Calculated properties

wurtzite Al0.75Sc0.25N with Gd on 16.7% of the cation sites, stress-free, one quasi-random Al28Sc12Gd8N48 cell, single domain | DFT-r2SCAN (remark: the same calculation in r2SCAN+rVV10 missed its lab check) | piezoelectric constant d33: 21.2 pm/V | piezoelectric constant d31: -8.4 pm/V | piezoelectric constant d15: -3.7 pm/V | piezoelectric constant d33,f of a clamped film (along c): 11.07 pm/V
initially bare amorphous HfO2, after adsorbing 0.8 HBr per nm², 1.20 nm² cell | r2SCAN+rVV10 (remark: one patch of a glass that a learned potential made) | mean Bader charge before the modification (surface O bonded to 1 H of the added atoms): -1.26 e | mean Bader charge after the modification (surface O bonded to 1 H of the added atoms): -1.31 e | mean length of the intact back bonds to Hf before the modification (surface O bonded to 1 H of the added atoms): 1.986 Å | mean length of the intact back bonds to Hf after the modification (surface O bonded to 1 H of the added atoms): 2.173 Å
CHOH_ads → COH_ads + H_ads on aluminum-terminated RuAl(100) | rev-vdW-DF2 (remark: not checked against measurements) | reaction energy (each species adsorbed separately): 0.58 eV
interstitial hydrogen near the interfaces of a HfO2/SiO2 bilayer dielectric on Si(110), 5.2 Å into the amorphous HfO2 from interface 3, the second interface of SiO2 with HfO2, bonded to 1 O at charge +1, bonded to 2 Hf at charge -1 | DFT-HSE06 (remark: one site in one model; its depth differs with its charge) | net spin moment (charge state -1): 0.00 μB | length of the H atom's shortest bond, to Hf (charge state -1): 2.038 Å | intrinsic atomic orbital (IAO) charge of the H atom (charge state -1): -0.35 e